Rh(hfac)(CO)2* → Rh(hfac)(CO)* + CO* on Rh(111) + 23.5 B/nm², 1.57 nm² cell, hfac: hexafluoroacetylacetonate / harmonic transition-state theory on RPBE//rev-vdW-DF2 (remark: the surface itself rearranges; the layer has a lower arrangement that the search missed; the barrier may be too high, as the path starts above the reactants' lowest state; the search may have missed a lower arrangement of the layer; may be too fast, as any rise to the separated fragments isn't counted) / log10 of the forward rate constant in s⁻¹ (200 °C) 3.5 / log10 of the forward rate constant in s⁻¹ (300 °C) 5.0 / log10 of the forward rate constant in s⁻¹ (400 °C) 6.1
reaction EtCpH* → (EtCp)* + H* on Ni/Si-terminated NiSi(111) precovered with 1.9 (EtCp) per nm², 1.54 nm² cell, EtCpH: 1-ethylcyclopentadiene / harmonic transition-state theory on optB88-vdW//rev-vdW-DF2 (remark: the same calculation in rev-vdW-DF2 missed its lab check on clean surfaces' barriers) / log10 of the forward rate constant in s⁻¹ (200 °C) 9.1 / log10 of the forward rate constant in s⁻¹ (300 °C) 9.9 / log10 of the forward rate constant in s⁻¹ (400 °C) 10.5 / log10 of the backward rate constant in s⁻¹ (300 °C, per site at unit coverages) 2.3
step (CH3)2NNH2* → CH3N(CH2)NH2* + H* on DMBD-precovered Ru(0001) (1.3 DMBD/nm²), 1.59 nm² cell, dmbd: 2,3-dimethylbutadiene / harmonic transition-state theory on RPBE//rev-vdW-DF2 (remark: may be too fast, as any rise to the separated fragments isn't counted) / log10 of the forward rate constant in s⁻¹ (200 °C) 5.6 / log10 of the forward rate constant in s⁻¹ (300 °C) 6.9 / log10 of the forward rate constant in s⁻¹ (400 °C) 7.7
reaction Cu(hfac)(vtms)* → Cu(vtms)* + hfac* on Al-terminated θ-CuAl2(001) precovered with 1.6 CH3CH(CH2)CH3 per nm², 1.83 nm² cell, hfac: hexafluoroacetylacetonate, vtms: vinyltrimethylsilane, SiC5H12 / harmonic transition-state theory on optB88-vdW//rev-vdW-DF2 (remark: the same calculation in rev-vdW-DF2 missed its lab check on clean surfaces' barriers; the layer has a lower arrangement that the search missed; may be too fast, as any rise to the separated fragments isn't counted) / log10 of the forward rate constant in s⁻¹ (200 °C) 10.7 / log10 of the forward rate constant in s⁻¹ (300 °C) 11.1 / log10 of the forward rate constant in s⁻¹ (400 °C) 11.3 / log10 of the reaction probability per collision from the gas (300 °C, if the layer doesn't block it) 0.0
surface reaction Ta(CH2)* ⟶ Ta* + CH2* over epsilon-TaN (10-11) with N termination / harmonic transition-state theory on RPBE//rev-vdW-DF2 / log10 of the forward rate constant in s⁻¹ (200 °C) 4.0 / log10 of the forward rate constant in s⁻¹ (300 °C) 5.5 / log10 of the forward rate constant in s⁻¹ (400 °C) 6.6 / log10 of the backward rate constant in s⁻¹ (300 °C, per site at unit coverages) 9.6
reaction Ni(acac)2* → Ni(CH3C(O)CC(CH3)O)(acac)* + H* on Al/Ni-terminated NiAl(110) precovered with 1.2 acac per nm², 1.64 nm² cell, acac: acetylacetonate / harmonic transition-state theory on r2SCAN+rVV10//rev-vdW-DF2 (remark: the same calculation in rev-vdW-DF2 missed its lab check on clean surfaces' barriers; the barrier may be far too high, as the path may not begin at the reactant's lowest pose; may be too fast, as any rise to the separated fragments isn't counted) / log10 of the forward rate constant in s⁻¹ (200 °C) -8.3 / log10 of the forward rate constant in s⁻¹ (300 °C) -4.7 / log10 of the forward rate constant in s⁻¹ (400 °C) -2.1
dissociation of adsorbed SiH3Cl into SiH2Cl* and H* on Si-terminated WSi2(112) (tetragonal phase) bearing 4.8 CH3 per nm², periodic surface cell of 1.24 square nanometres / harmonic transition-state theory on rev-vdW-DF2 (remark: this method missed its lab check on clean surfaces' barriers; the surface itself rearranges; the layer rearranges into a higher form than its reference, and a lower one may exist) / log10 of the forward rate constant in s⁻¹ (200 °C) -1.0 / log10 of the forward rate constant in s⁻¹ (300 °C) 1.3 / log10 of the forward rate constant in s⁻¹ (400 °C) 2.9 / log10 of the backward rate constant in s⁻¹ (300 °C, per site at unit coverages) 0.2 / log10 of the reaction probability per collision from the gas (300 °C, if the layer doesn't block it) -12.4
the reaction CCHCHO* + O* → CCHCO* + OH* on Pt(111) / harmonic transition-state theory on RPBE//rev-vdW-DF2 / log10 of the forward rate constant in s⁻¹ (200 °C, per site at unit coverages) 1.0 / log10 of the forward rate constant in s⁻¹ (300 °C, per site at unit coverages) 3.2 / log10 of the forward rate constant in s⁻¹ (400 °C, per site at unit coverages) 4.8 / log10 of the backward rate constant in s⁻¹ (300 °C, per site at unit coverages) -1.7
the reaction MoO2I2* → MoOI2* + O* on Mo(110) precovered with 7.1 CH3 per nm², 1.12 nm² cell / harmonic transition-state theory on optB88-vdW//rev-vdW-DF2 (remark: the same calculation in rev-vdW-DF2 missed its lab check on clean surfaces' barriers; the saddle has no imaginary mode on a rigid slab; may be too fast, as any rise to the separated fragments isn't counted) / log10 of the forward rate constant in s⁻¹ (200 °C) 7.0 / log10 of the forward rate constant in s⁻¹ (300 °C) 8.0 / log10 of the forward rate constant in s⁻¹ (400 °C) 8.7 / log10 of the reaction probability per collision from the gas (300 °C, if the layer doesn't block it) 0.0
elementary step C2H4* → CH2CH* + H* at the Hf/N-terminated (100) surface of HfN / harmonic transition-state theory on optB88-vdW//rev-vdW-DF2 (remark: the same calculation in rev-vdW-DF2 missed its lab check on barriers) / log10 of the forward rate constant in s⁻¹ (200 °C) 3.6 / log10 of the forward rate constant in s⁻¹ (300 °C) 5.2 / log10 of the forward rate constant in s⁻¹ (400 °C) 6.4 / log10 of the backward rate constant in s⁻¹ (300 °C, per site at unit coverages) 6.2 / log10 of the reaction probability per collision from the gas (300 °C) -1.1
the reaction HCO* → CH* + O* on Si-terminated HfSi(210) (axes b < c < a) / harmonic transition-state theory on optB88-vdW//rev-vdW-DF2 (remark: the same calculation in rev-vdW-DF2 missed its lab check on barriers) / log10 of the forward rate constant in s⁻¹ (200 °C) 6.6 / log10 of the forward rate constant in s⁻¹ (300 °C) 7.7 / log10 of the forward rate constant in s⁻¹ (400 °C) 8.5 / log10 of the backward rate constant in s⁻¹ (300 °C, per site at unit coverages) -7.0
conversion of the ring species cyclo[CCCH2CH2CCHCH2CH2]* to cyclo[CCCH2CH2CCCH2CH2]* with release of H* onto Ir(100) / harmonic transition-state theory on optB88-vdW//rev-vdW-DF2 (remark: the same calculation in rev-vdW-DF2 missed its lab check on barriers) / log10 of the forward rate constant in s⁻¹ (200 °C) 12.1 / log10 of the forward rate constant in s⁻¹ (300 °C) 12.2 / log10 of the forward rate constant in s⁻¹ (400 °C) 12.4 / log10 of the backward rate constant in s⁻¹ (300 °C, per site at unit coverages) 6.9
the reaction Co(Me-amd)2* → Co(CH3NC(CH2)NCH3)(Me-amd)* + H* on Si-terminated CoSi2(111) precovered with 6.1 I per nm², 1.49 nm² cell, Me-amd: N,N'-dimethylacetamidinate / harmonic transition-state theory on r2SCAN+rVV10//rev-vdW-DF2 (remark: the same calculation in rev-vdW-DF2 missed its lab check on clean surfaces' barriers; an adsorbed state may be short-lived; the surface itself rearranges; the search may have missed a lower arrangement of the layer; may be too fast, as any rise to the separated fragments isn't counted; may be bound too weakly, as this method favours another spin) / log10 of the forward rate constant in s⁻¹ (200 °C) -9.9 / log10 of the forward rate constant in s⁻¹ (300 °C) -6.3 / log10 of the forward rate constant in s⁻¹ (400 °C) -3.7
surface reaction CH3C(CH2)O* + O* ⟶ CH3C(CH)O* + OH* on the W(110) slab / harmonic transition-state theory on optB88-vdW//rev-vdW-DF2 (remark: the same calculation in rev-vdW-DF2 missed its lab check on barriers) / log10 of the forward rate constant in s⁻¹ (200 °C, per site at unit coverages) -0.5 / log10 of the forward rate constant in s⁻¹ (300 °C, per site at unit coverages) 1.9 / log10 of the forward rate constant in s⁻¹ (400 °C, per site at unit coverages) 3.5 / log10 of the backward rate constant in s⁻¹ (300 °C, per site at unit coverages) 8.3
reaction Cu(C2H5)* → Cu* + C2H5* on Al/Cu-terminated η2-CuAl(001) (axes b < c < a) / harmonic transition-state theory on optB88-vdW//rev-vdW-DF2 (remark: the same calculation in rev-vdW-DF2 missed its lab check on barriers) / log10 of the forward rate constant in s⁻¹ (200 °C) 6.9 / log10 of the forward rate constant in s⁻¹ (300 °C) 8.0 / log10 of the forward rate constant in s⁻¹ (400 °C) 8.7 / log10 of the backward rate constant in s⁻¹ (300 °C, per site at unit coverages) 7.4
the reaction CH3* → CH2* + H* on Al-terminated D023-ZrAl3(110) / harmonic transition-state theory on optB88-vdW//rev-vdW-DF2 (remark: the same calculation in rev-vdW-DF2 missed its lab check on barriers) / log10 of the forward rate constant in s⁻¹ (200 °C) -0.9 / log10 of the forward rate constant in s⁻¹ (300 °C) 1.3 / log10 of the forward rate constant in s⁻¹ (400 °C) 2.9 / log10 of the backward rate constant in s⁻¹ (300 °C, per site at unit coverages) -0.1
the reaction SiH3N(CH3)2* → SiH2N(CH3)2* + H* on Si-terminated tetragonal MoSi2(112) precovered with 2.4 (CH3)3CN per nm², 1.65 nm² cell / harmonic transition-state theory on r2SCAN+rVV10//rev-vdW-DF2 (remark: the same calculation in rev-vdW-DF2 missed its lab check on clean surfaces' barriers; may be too fast, as any rise to the separated fragments isn't counted) / log10 of the forward rate constant in s⁻¹ (200 °C) -2.0 / log10 of the forward rate constant in s⁻¹ (300 °C) 0.2 / log10 of the forward rate constant in s⁻¹ (400 °C) 1.8 / log10 of the reaction probability per collision from the gas (300 °C, if the layer doesn't block it) -12.8
SiCl2F2(a) → SiClF2(a) + Cl(a) on the Si-terminated (110) face of Mo5Si3 / harmonic transition-state theory on RPBE//rev-vdW-DF2 (remark: the reactant is unbound in this method, so this means little) / log10 of the forward rate constant in s⁻¹ (200 °C) 3.7 / log10 of the forward rate constant in s⁻¹ (300 °C) 5.2 / log10 of the forward rate constant in s⁻¹ (400 °C) 6.2
AlCl3* dissociation to AlCl2* and Cl* on the Al/Ir-terminated IrAl(110) surface with 15.6 preadsorbed Ir atoms per nm², periodic surface cell of 1.02 square nanometres / harmonic transition-state theory on optB88-vdW//rev-vdW-DF2 (remark: the same calculation in rev-vdW-DF2 missed its lab check on clean surfaces' barriers; an adsorbed state may be short-lived; may be too fast, as any rise to the separated fragments isn't counted) / log10 of the forward rate constant in s⁻¹ (200 °C) 10.3 / log10 of the forward rate constant in s⁻¹ (300 °C) 10.7 / log10 of the forward rate constant in s⁻¹ (400 °C) 11.0
reaction RuCp2* → Ru(Cp)* + (Cp)* on Al/Ru-terminated RuAl(110) / harmonic transition-state theory on RPBE//rev-vdW-DF2 (remark: the path may rise further; only an estimate, as no saddle converged; the reactant is unbound in this method, so this means little) / log10 of the forward rate constant in s⁻¹ (200 °C) -10.8 / log10 of the forward rate constant in s⁻¹ (300 °C) -6.7 / log10 of the forward rate constant in s⁻¹ (400 °C) -3.9